Computed values

formula, space group, method, elastic Debye temperature θ_D [K]
Bi₂TeS₃, P1, DFT-PBEsol, 123.4